At the HSE06 level, arsenic on the gallium site in gallium phosphide (charge -1, spin 1/2, about C3v symmetry, nucleus: As with 3 P at 2.40 to 2.42 Å, part of the defect and with the most spin) (remark: the isotropic part lacks core polarization; in a test radical the isotropic part was over 25% off the all-electron value) shows a principal ⁷⁵As hyperfine value (smallest in size) of 1504 MHz, a principal ⁷⁵As hyperfine value (middle in size) of 1504 MHz and a principal ⁷⁵As hyperfine value (largest in size) of 1846 MHz.
At the HSE06 level, sulfur on the arsenic site paired with a gallium vacancy in gallium arsenide (charge 0, spin 1, about Cs symmetry, nucleus: As with 4 Ga at 2.45 to 2.48 Å, 4.11 Å from the atom with the most spin, mean of 2 alike) (remark: the ground state is unsure; the isotropic part lacks core polarization; in a test radical the isotropic part was over 25% off the all-electron value) shows a principal ⁷⁵As hyperfine value (smallest in size) of 5.63 MHz, a principal ⁷⁵As hyperfine value (middle in size) of 6.20 MHz and a principal ⁷⁵As hyperfine value (largest in size) of 30.2 MHz.